Computed values

We ran DFT-PBEsol on nickeline (NiAs) (at a pressure of 5 GPa) (remark: doubtful) and found that its ⟨vF⟩ is 5.657 10⁵ m/s.